Calculated properties

At the r2SCAN with HSE06 band edges level, an O self-interstitial (Oᵢ) in orthorhombic strontium stannate in Cmcm, No. 63 (remark: further charges may be stable) shows a unpaired electrons (charge +1) of 1, a unpaired electrons (charge 0) of 0.00 and a unpaired electrons (charge -2) of 0.00.
At the r2SCAN with HSE06 band edges level, Sb on the Sn site (SbSn) in monoclinic BaSn₂O₃ in C2/c, No. 15 (remark: further charges may be stable) shows a unpaired electrons (charge +1) of 0.00 and a unpaired electrons (charge 0) of 1.
At the r2SCAN with HSE06 band edges level, F on O's site in GaVO4 in Cmcm (site 8f at 0 0.24 0.03) (remark: further charges may be stable) shows a unpaired electrons (charge +1) of 0.00 and a unpaired electrons (charge 0) of 1.
At the r2SCAN with HSE06 band edges level, Zn on the Al site (ZnAl) in sapphire (aluminum oxide) (remark: further charges may be stable) shows a unpaired electrons (charge 0) of 1 and a unpaired electrons (charge -1) of 0.00.
At the r2SCAN with HSE06 band edges level, Cr on the Sn site (CrSn) in kesterite-type copper magnesium tin selenide (remark: further charges may be stable) shows a unpaired electrons (charge 0) of 2 and a unpaired electrons (charge -1) of 3.
According to r2SCAN+rVV10 with HSE06 band edges, interstitial H in Nb3SBr7 in P3m1 has a unpaired electrons (charge +1) of 0.00, a unpaired electrons (charge 0) of 1 and a unpaired electrons (charge -1) of 0.00.
According to r2SCAN with HSE06 band edges, a Ba self-interstitial (Baᵢ) in hexagonal BaSi₄O₉ in P-6c2, No. 188 (remark: further charges may be stable) has a unpaired electrons (charge +2) of 0.00 and a unpaired electrons (charge +1) of 1.
According to r2SCAN with HSE06 band edges, an interstitial Cr atom (Crᵢ) in ceria (cerium dioxide) (remark: further charges may be stable) has a unpaired electrons (charge +6) of 0.00, a unpaired electrons (charge +5) of 1, a unpaired electrons (charge +4) of 2, a unpaired electrons (charge +3) of 3 and a unpaired electrons (charge +2) of 0.00.
According to r2SCAN with HSE06 band edges, Al on the Ti site (AlTi) in tetragonal magnesium orthotitanate in P4₁22, No. 91 has a unpaired electrons (charge +1) of 0.00, a unpaired electrons (charge 0) of 1 and a unpaired electrons (charge -1) of 0.00.
At the r2SCAN with HSE06 band edges level, the Cu vacancy (VCu) in hexagonal La₃CuSiS₇ in P6₃, No. 173 (remark: further charges may be stable) shows a unpaired electrons (charge +1) of 0.00, a unpaired electrons (charge 0) of 1 and a unpaired electrons (charge -1) of 0.00.
At the r2SCAN with HSE06 band edges level, Al on the Mg site (AlMg) in orthorhombic Mg₅Se₄S in Immm, No. 71 (site 2a at 0 0 0) (remark: further charges may be stable) shows a unpaired electrons (charge +1) of 0.00 and a unpaired electrons (charge 0) of 1.
At the r2SCAN with HSE06 band edges level, N on O's site in Ge(SeO3)2 in Pa-3 shows a unpaired electrons (charge +3) of 0.00, a unpaired electrons (charge +2) of 1, a unpaired electrons (charge +1) of 0.00, a unpaired electrons (charge 0) of 1 and a unpaired electrons (charge -1) of 0.00.
At the r2SCAN with HSE06 band edges level, a P-on-Al antisite (PAl) in tetragonal Ga₃AlP₄ in I-42m, No. 121 shows a unpaired electrons (charge +2) of 0.00, a unpaired electrons (charge +1) of 1, a unpaired electrons (charge 0) of 0.00 and a unpaired electrons (charge -1) of 1.
According to r2SCAN+rVV10 with HSE06 band edges, Cr on the Ge site (CrGe) in monoclinic GeSeS in P2₁/c, No. 14 has a unpaired electrons (charge +1) of 1, a unpaired electrons (charge 0) of 2 and a unpaired electrons (charge -1) of 3.
According to r2SCAN with HSE06 band edges, an O-on-Se antisite (OSe) in tetragonal Ag₅(PO₄)Se in P4/nmm, No. 129 has a unpaired electrons (charge 0) of 0.00 and a unpaired electrons (charge -1) of 1.
According to r2SCAN with HSE06 band edges, the Cd vacancy (VCd) in tetragonal Mg₄CdS₅ in I-4m2, No. 119 has a unpaired electrons (charge +4) of 0.00, a unpaired electrons (charge +3) of 1, a unpaired electrons (charge +2) of 0.00, a unpaired electrons (charge -1) of 1 and a unpaired electrons (charge -2) of 0.00.